{"formula": "Ba₂Pt₅P", "sg": "I4mm", "xc": "DFT-r2SCAN", "ε″ (interband, 0.5 eV)": 5.1, "ε″ (interband, 0.75 eV)": 7.4, "ε″ (interband, 1 eV)": 15, "ε″ (interband, 1.25 eV)": 15, "ε″ (interband, 1.5 eV)": 13, "ε″ (interband, 2 eV)": 20}
{"formula": "LaCuAu", "sg": "P-6m2", "xc": "DFT-r2SCAN", "incompressibility [GPa]": 82}
{"formula": "SrCuZnF₆", "sg": "C2", "xc": "r2SCAN+U", "energy above the hull (EAH) [meV atom⁻¹]": 33, "calculated density [g/cm3]": 4.33}
{"formula": "V₄W₄Mo₃", "sg": "I4/mmm", "xc": "DFT-r2SCAN", "ρλ figure of merit along the worst transport axis [×10⁻¹⁶ Ω m²]": 11.6}
{"formula": "Zr₂Ir₅Sn", "sg": "Pbam", "xc": "DFT-r2SCAN", "mean Bader charge on zirconium atoms [e]": 1.84, "mean Bader charge on iridium atoms [e]": -0.86, "mean Bader charge on tin atoms [e]": 0.63}
{"formula": "CsRb2CdBr5", "sg": "I4/mcm", "xc": "r2SCAN+rVV10", "energy above the hull (EAH) [meV atom⁻¹]": 12, "cohesive energy (E_coh) [eV/atom]": 2.95, "calculated density [g/cm3]": 4.17}
{"formula": "Sc₂Co₄Ga₃", "sg": "C2/m", "xc": "DFT-r2SCAN", "plasma frequency ωp [eV]": 2.68, "root-mean-square Fermi velocity [×10⁵ m/s]": 3.70, "ρ0 × λ [×10⁻¹⁶ Ω m²]": 27.6, "minimum plasma frequency [eV]": 1.57, "largest intraband plasma frequency [eV]": 3.28, "product of bulk resistivity and mean free path (ρ0λ) along the optimal axis [×10⁻¹⁶ Ω m²]": 19.3}
{"formula": "CaZn3Al", "sg": "I4mm", "xc": "DFT-r2SCAN", "reflectance at 450 nm [%]": 50, "reflectance at 550 nm [%]": 65, "reflectance at 633 nm [%]": 64, "reflectance at 650 nm [%]": 67}
{"formula": "KFeCrF₆", "sg": "C2/c", "xc": "r2SCAN+U", "Cr–F nearest-neighbor distance [Å]": 1.91, "Fe–F nearest-neighbor distance [Å]": 2.07, "K–F nearest-neighbor distance [Å]": 2.65}
{"formula": "Ca₈Ga₂Si", "sg": "C2/m", "xc": "DFT-r2SCAN", "mean Bader charge on calcium atoms [e]": 1.16, "mean Bader charge on gallium atoms [e]": -3.10, "mean Bader charge on silicon atoms [e]": -3.07}
{"formula": "NaMgBO₃", "sg": "C2/c", "xc": "DFT-r2SCAN", "stiffness coefficient c11 [GPa]": 265, "stiffness coefficient c12 [GPa]": 87.8, "stiffness coefficient c13 [GPa]": 36.8, "stiffness coefficient c22 [GPa]": 312, "stiffness coefficient c23 [GPa]": 36.0, "stiffness coefficient c33 [GPa]": 183}
{"formula": "C₉H₁₄Br₂N₄", "sg": "P2₁/m", "xc": "r2SCAN+rVV10", "band gap pressure coefficient [meV/GPa]": -52.7, "calculated slope of Eg versus the natural logarithm of volume [eV]": 0.68, "calculated direct-gap volume deformation potential aV [eV]": 0.68, "hydrostatic bulk modulus [GPa]": 13.0}
{"formula": "MgAgAu₄Zn₂", "sg": "R-3m", "xc": "DFT-r2SCAN", "Bader volume averaged over Mg sites [Å^3]": 5.3, "Bader volume averaged over Ag sites [Å^3]": 15.4, "Bader volume averaged over Au sites [Å^3]": 21.8, "Bader volume averaged over Zn sites [Å^3]": 12.1}
{"formula": "CsTlO", "sg": "C2/m", "xc": "r2SCAN+rVV10", "cesium 5p occupation number per atom": 5.9, "occupied Cs 5p band center relative to the valence band maximum [eV]": -8.55, "thallium 6s occupation number per atom": 1.5, "occupied Tl 6s band center relative to the valence band maximum [eV]": -4.30, "thallium 6p occupation number per atom": 1.1, "occupied Tl 6p band center relative to the valence band maximum [eV]": -1.92}
{"formula": "C30H22Fe2N4O4", "sg": "P-1", "xc": "r2SCAN+rVV10", "carbon 2p occupation number per atom": 2.7, "occupied C 2p band center relative to the valence band maximum [eV]": -5.60, "oxygen 2p occupation number per atom": 4.5, "occupied O 2p band center relative to the valence band maximum [eV]": -6.19}
{"formula": "Ca₂Ir₄ZnP₃", "sg": "P-4m2", "xc": "DFT-r2SCAN", "CIE L*": 78, "CIE a*": -2, "b* coordinate in CIELAB colour space": 5, "metric chroma C*ab": 5}